Simulation summary

Calculations on tetragonal Sr₂Au₃Ga₄Sb (P-4m2) with r2SCAN meta-GGA yield a Drude plasma energy ħΩ_p of 4.27 eV, a root mean square (RMS) electron velocity on the Fermi surface of 6.85 ×10⁵ m/s, an electrical resistivity times electron MFP of 19.6 ×10⁻¹⁶ Ω m², a plasma frequency along the direction where it is lowest of 2.58 eV, a largest principal value of ωp of 4.90 eV and a ρ0λ along the best axis of 15.1 ×10⁻¹⁶ Ω m². With r2SCAN + spin-orbit coupling, we obtain for Ac2NSeBr (C2/m) a VB spin splitting of 0.00 meV, a coefficient α of the SOC-induced valence-band spin splitting of 0.00 eV Å, a CB spin splitting of 0.00 meV and a conduction-band spin-splitting coefficient α of 0.00 eV Å. With r2SCAN+rVV10, we obtain for BaCuBSe3 (C2/m) a V/N of 24 Å³/atom. With r2SCAN+U, we obtain for triclinic LiVO(PO₄) (P-1) a V/N of 11 Å³/atom. Calculations on monoclinic CaRh₃O₆ (P2₁/m) with r2SCAN shifted to the HSE06 gap yield a RI at 589 nm (along a) of 2.98, a RI (λ = 589 nm, ⊥ ab plane) of 3.05 and a b-axis refractive index at 589 nm of 3.50. Calculations on trigonal Y₃SBr₇ (P3m1) with r2SCAN+rVV10 yield an Y 4d orbital occupancy per atom of 1.7, a S 3p orbital occupancy per atom of 4.7, a barycentre of the filled part of the S 3p band referenced to the valence band edge Ev of -0.81 eV, a Br 4p orbital occupancy per atom of 5.4 and a barycentre of the filled part of the Br 4p band referenced to the valence band edge Ev of -1.54 eV. With r2SCAN+rVV10, we obtain for monoclinic C₁₀H₈Cl₄N₂Re (Pc) a convex hull distance ΔE_hull of 215 meV atom⁻¹, a cohesive energy Ec of 4.98 eV atom⁻¹, a density ρ of 2.52 g cm⁻³ and a ΔHf (incl. SOC) of -0.231 eV atom⁻¹. With r2SCAN meta-GGA, we obtain for orthorhombic AgGaTeS (I2₁2₁2₁) a non-SOC r2SCAN band gap of 1.09 eV.